First-principles data

HSE06 on r2SCAN geometries predicts that an O atom (bonded to 2 Ga and 2 Zn at 1.93 to 2.16 Å) in amorphous InGaZnO4 generated with a cooling rate of 3 K/ps (quenched sample no. 2, free of defects) (remark: such values missed their lab check; a learned potential made the glass) has a NQCC C_Q for ¹⁷O of 3.49 MHz.